Task: estimate the r2SCAN result for tetragonal Sr$_{2}$PoS (space group P4/mmm).
Answer: incompressibility 38 GPa

Q: What does GAM give for orthorhombic ZnAlGaSe$_{4}$ (space group Imma)?
A: The incompressibility is 53 GPa.

Task: estimate the PET-OMat-S (machine-learned potential) result for Ru2NiCu5 (space group P3m1).
Answer: incompressibility 175 GPa

Q: What does PET-OMat-S (machine-learned potential) give for tetragonal BaEu$_{3}$H$_{4}$Cl$_{4}$ (space group I4mm)?
A: The incompressibility is 38 GPa.

Q: What does MACE-MPA-0 (machine-learned potential) give for tetragonal BaMgCuAs$_{2}$ (space group I$\bar{4}$m2)?
A: The incompressibility is 40 GPa.

Q: What does r2SCAN give for Cd2Zn2S3Se (space group Cm)?
A: The incompressibility is 65 GPa.

Task: estimate the r2SCAN result for Mn3CrPt12 (space group Im-3m).
Answer: incompressibility 229 GPa

Task: estimate the HSE06 result for Cu2AlGaSe2Te2 (space group C2).
Answer: incompressibility 45 GPa

Q: What does PBEsol give for Ti4CSb2 (space group I4/mmm)?
A: The incompressibility is 124 GPa.

Q: What does PET-OMat-S (machine-learned potential) give for hexagonal FeAl$_{6}$Ge$_{2}$ (space group P$\bar{6}$2m)?
A: The incompressibility is 79 GPa.

Q: What does MACE-MPA-0 (machine-learned potential) give for ScTi2Fe3 (space group P4/mmm)?
A: The incompressibility is 150 GPa.

Task: estimate the PBEsol result for trigonal Mn$_{2}$AlO$_{6}$ (space group P$\bar{3}$1m).
Answer: incompressibility 222 GPa

Task: estimate the Stillinger-Weber (force field) result for triclinic Cd$_{5}$HgS$_{2}$Se$_{4}$ (space group P1).
Answer: incompressibility 56 GPa

Q: What does EAM (force field) give for Mo5Ag (space group P2/m)?
A: The incompressibility is 206 GPa.

Q: What does PBEsol give for orthorhombic Zr$_{2}$CrTiMn$_{2}$ (space group Cmcm)?
A: The incompressibility is 174 GPa.

Q: What does SevenNet-l3i5 (machine-learned potential) give for Mg2AgGaS4 (space group I-42m)?
A: The incompressibility is 56 GPa.